{"formula": "Ce3HfO8(221) surface", "sg": "Pm-3m", "xc": "r²SCAN", "surface formation energy [J m⁻²]": 1.00}
{"formula": "O3SrTc", "sg": "C2/m", "xc": "HSE", "computed VBM–CBM gap [eV]": 1.58}
{"formula": "CuMnOSe", "sg": "Pmmn", "xc": "r2SCAN+rVV10", "E_f [eV/atom]": -1.07}
{"formula": "AuSb5Ti3", "sg": "P63/mcm", "xc": "r2SCAN+rVV10", "E_f [eV/atom]": -0.04}